Computed values

Crystal & System & Method & Remark & Result \\
\hline
Zn/Zr co-substituted wurtzite GaN with cation-site fractions of 8.33% Zn and 8.33% Zr & (0001) film with εxx = εyy = -2% in the film plane, one Ga₄₀Zn₄Zr₄N₄₈ SQS supercell, all dipoles reversed together via the layered hexagonal structure & r²SCAN+rVV10 & - & VTS per cation 22.70 Å^3; c/a ratio at the transition state 1.663; theoretical energy band gap (at the transition state) 2.03 eV \\
polar o-Hf₀.₅Zr₀.₅O₂ with 6.25% of the cations replaced by Al and 1.56% of the O sites left vacant as compensation & on a (001) polar-phase template at +1% epitaxial strain, in its own energetically favored orientation, one Hf₁₅Zr₁₅Al₂O₆₃ quasirandom configuration & r²SCAN+rVV10 & - & unit-cell volume per cation site 33.51 Å^3; in-plane film stress, averaged over the two in-plane directions (tensile > 0) 2.3 GPa \\
o-ZrO₂ (Pca2₁, polar) & (011)-oriented layer strained biaxially by +2%, whole-crystal polarization flip by way of the tetragonal polymorph & r²SCAN+rVV10 & - & VTS per cation 34.83 Å^3; theoretical energy band gap (at the transition state) 4.73 eV \\
polar o-HfO₂ with 6.25% of the cations replaced by Gd and 1.56% of the O sites left vacant as compensation & (001) layer, +2% biaxial strain, one quasi-random Hf₃₀Gd₂O₆₃ structure, lowest polarization-inversion path found with no constraint on the path, 32 formula units & r²SCAN+rVV10 & 4f levels left out & VTS per cation 34.61 Å^3; theoretical energy band gap (at the transition state) 3.96 eV \\
antipolar orthorhombic HfO₂ (space group Pbca) doped with La on 12.5% of cation sites and compensating vacancies on 3.12% of O sites, dopants filling successive adjacent cation planes stacked along the polar-phase c axis & fully relaxed Hf₂₈La₄O₆₂ supercell & r²SCAN+rVV10 & - & unit-cell volume per cation site 34.28 Å^3 \\
polar o-HfO₂ with 6.25% of the cations replaced by Lu and 1.56% of the O sites left vacant as compensation & (111) film, εxx = εyy = +2%, single SQS cell (Hf₃₀Lu₂O₆₃) & r²SCAN+rVV10 & - & unit-cell volume per cation site 34.14 Å^3; mean polar shift of the anions from ideal fluorite positions 0.250 angstrom; in-plane film stress, averaged over the two in-plane directions (tensile > 0) 6.7 GPa \\
polar orthorhombic (Pca21) ZrO2 with Ga on 3.12% of the cation sites and V on 3.12% of the cation sites & stress-free, one quasi-random Zr30GaVO64 cell & r²SCAN+rVV10 & - & unit-cell volume per cation site 33.86 Å^3; mean polar shift of the anions from ideal fluorite positions 0.248 angstrom \\
O-deficient, C-doped tetragonal Hf₀.₅Zr₀.₅O₂ (P42/nmc) with 1.56% C on anion sites and 1.56% compensating vacancies on O sites & stress-free, Hf₁₆Zr₁₆CO₆₂ SQS supercell, one configuration & r²SCAN+rVV10 & - & unit-cell volume per cation site 33.35 Å^3 \\
(Zn, Zr) co-doped layered hexagonal AlN with 8.33% Zn and 8.33% Zr on the cation sites, layers held flat & in-plane lattice fixed to that of wurtzite (0001) at +2% biaxial strain, one Al₄₀Zn₄Zr₄N₄₈ special quasirandom structure & r²SCAN+rVV10 & - & unit-cell volume per cation site 19.99 Å^3; c/a axial ratio 1.373; in-plane film stress, averaged over the two in-plane directions (tensile > 0) -15.7 GPa \\
polar o-HfO₂ with 6.25% of the cations replaced by Y and 1.56% of the O sites left vacant as compensation & (111) layer, -1% biaxial strain, one quasi-random Hf₃₀Y₂O₆₃ structure, lowest polarization-inversion path found with no constraint on the path, 32 formula units & r²SCAN+rVV10 & - & VTS per cation 33.74 Å^3; theoretical energy band gap (at the transition state) 4.18 eV \\
polar o-Hf₀.₇₅Zr₀.₂₅O₂ with 3.12% of the cations replaced by Ba and 1.56% of the O sites left vacant as compensation & σ = 0, Hf₂₃Zr₈BaO₆₃ SQS (one configuration), homogeneous P reversal through Pbcm, O anions traversing the metal planes & r²SCAN+rVV10 & - & VTS per cation 32.93 Å^3; theoretical energy band gap (at the transition state) 4.09 eV \\
antipolar orthorhombic ZrO₂ (Pbca) with 3.12% of the cations replaced by Sc and 1.56% of the anions by H & stress-free, Zr₃₁ScO₆₃H SQS supercell, one configuration & r²SCAN+rVV10 & - & unit-cell volume per cation site 33.60 Å^3 \\